Calculated properties

1. tetragonal LaRuSb$_{2}$ (lanthanum ruthenium antimonide) (No. 129): r2SCAN+rVV10 shear modulus 47.7 GPa, Young's modulus 120 GPa, Poisson ratio 0.26, density 8.02 g/cm³, hydrostatic bulk modulus 82.1 GPa, universal anisotropy index 0.29
2. K2Na3P3O10 (C2/c): r2SCAN shifted to the HSE06 gap refractive index at 589 nm (nearly perpendicular to the ab plane) 1.51, refractive index at 589 nm (along b) 1.53, refractive index at 589 nm (at 7° from a) 1.53